GaAl6P2As5 (space group R3m, #160), neutral V(As) (site 1 of 5), 42-atom simulation cell, with respect to the elemental phases / BEEF-vdW (remark: doubtful: it includes the strain energy of another functional's geometry) / formation energy 3.0 eV
BeZnS2 (space group Pna21, #33), neutral V(Zn), 32-atom simulation cell, with respect to the elemental phases / PET-OMat-S+D3(BJ) (machine-learned potential) / formation energy 4.4 eV
Nb4Mn5Al (space group P4/mmm, #123), (110) facet, film 8.6 angstroms in thickness / DFT-PBEsol / surface energy per unit area 2.6 J/m^2
CuSnBiSe3 (space group P21/m) / DFT (r2SCAN) / calculated max. energy gap near E_F 0.766 eV / calculated HOMO-LUMO gap 0.766 eV
TiGe (space group Cmcm, #63) / DFT-PBEsol / density of states within about 0.2 eV of the Fermi energy 0.468 states/eV per atom / mean Fermi velocity ⟨v_F⟩ 2.810 10⁵ m/s
Bi2Sb4STe8 (space group Cm, #8), ultrathin sheet, number of layers: 1 / r2SCAN+rVV10 / EA 4.4 eV
TaRuP (space group Pnma), neutral Ta vacancy, 24-atom cell, from the pure elements / MACE-MPA-0 (machine-learned potential) / formation energy 2.0 eV
NbRh, (001)-oriented film, ca. 11 Å thick, outermost niobium exchanged for vanadium / DFT (r2SCAN) (remark: doubtful) / WF 4.3 eV
MgIr2Sn2 (space group Pmmn, #59), neutral V(Mg), supercell of 30 atoms / HISS / density of states within about 0.4 eV of the Fermi energy 0.318 states/eV per atom
Ta5Sb4 (space group I4/m, #87), (001) facet, film 3.5 angstroms in thickness / DFT-PBEsol / density of states within about 0.2 eV of the Fermi energy 0.885 states/eV per atom
SrCa2Ir (space group Cmcm, #63), (001) facet, film 13.8 angstroms in thickness / DFT (r2SCAN) / surface energy per unit area 0.5 J/m^2
SmScSi (space group I4/mmm, #139) / DFT-PBEsol / enthalpy of formation -0.6 eV/atom
SrAg3Ga (space group I4mm, #107), neutral Ga(i), 25-atom simulation cell, with respect to the elemental phases / DFT-PBEsol / formation energy 0.4 eV
Mo2Rh2Pt5 (space group C2/m, #12), (100) facet, film 4.1 angstroms in thickness / DFT-PBEsol / calculated E_g 0.0 eV
Y2CoZn (space group P4/mmm, #123), (110) facet, film 7.2 angstroms in thickness / DFT-PBEsol / highest spin magnetic moment among all atomic sites 0.000 μ_B
NbRh8 (space group I4/mmm, #139), (100) facet, film 8.1 angstroms in thickness / SevenNet-l3i5 (machine-learned potential) / surface energy per unit area 2.0 J/m^2
GaAsO4 (space group C2221, #20), (110) facet, film 5.0 angstroms in thickness / PBEsol+D3(BJ) (remark: doubtful: it includes the strain energy of another functional's geometry) / surface energy per unit area 0.5 J/m^2
TaPd7 (space group C2/m, #12), Ag(Pd) (next to 8 Pd and 4 Ta), on 1 of 28 sublattice sites / hybrid DFT (HSE06) / density of states within about 0.4 eV of the Fermi energy 0.308 states/eV per atom
Cs2IrClBr5 (space group I4mm, #107) / SCAN+rVV10 / calculated E_g 0.0 eV
CuZnP2O7 (space group C2, #5), neutral V(P), supercell of 33 atoms / AM05 / net spin magnetic moment per cell 5.959 μ_B / highest spin magnetic moment among all atomic sites 1.476 μ_B
Ba2TiSnO6 (space group Fm-3m, #225), P(O), on 1 of 24 sublattice sites / hybrid DFT (HSE06) / calculated max. energy gap near E_F 1.458 eV / calculated HOMO-LUMO gap 0.759 eV / net spin magnetic moment per cell 1 μ_B / highest spin magnetic moment among all atomic sites 0.357 μ_B
LiRhS2 (space group P-3m1, #164), (10-10) facet, film 9.3 angstroms in thickness / SCAN (remark: doubtful: it includes the strain energy of another functional's geometry) / surface energy per unit area 1.0 J/m^2
Si2CN4 (space group Pc, #7), Mg(Si), on 1 of 8 sublattice sites / B1WC / calculated max. energy gap near E_F 4.780 eV / calculated HOMO-LUMO gap 0.534 eV / net spin magnetic moment per cell 2 μ_B / highest spin magnetic moment among all atomic sites 0.325 μ_B
PtPdAgB (space group R3m), (11-20) surface, 6.1 Å film / DFT (r2SCAN) (remark: doubtful) / density of states within about 0.2 eV of the Fermi energy 0.247 states/eV per atom
AgCd2GaSe4 (space group Cm), (010) surface, 10.4 Å film / HSE03 (remark: doubtful: it includes the strain energy of another functional's geometry) / surface energy per unit area 0.2 J/m^2
Ta3WMo2 (space group Cmmm, #65) / hybrid DFT (HSE06) / calculated E_g 0.0 eV
MnAs2F12, neutral V(F) (site 2 of 6) in a sheet, supercell of 45 atoms / hybrid DFT (HSE06) (remark: doubtful) / EA 8.0 eV
TaZn2Al5 (space group C2/m, #12), Ni(Zn), 12.5% Ni doping / hybrid DFT (HSE06) / density of states within about 0.4 eV of the Fermi energy 0.308 states/eV per atom
MgRhPtAl (space group F-43m), Fe substituting for Rh, 1 in 8 / DFT (r2SCAN) (remark: doubtful) / density of states within about 0.4 eV of the Fermi energy 0.326 states/eV per atom
LiLuSTe (space group P3m1, #156), (11-20) facet, film 8.2 angstroms in thickness / DFT (LDA) / E_vac − E_VBM 5.5 eV
NiAuZn3 (space group P21/m, #11), (010) facet, film 7.3 angstroms in thickness / DFT-PBEsol / WF 4.6 eV
Ni2Ge (space group P63/mmc), As substituting for Ge, 1 in 12 / BEEF-vdW / substitution energy 0.4 eV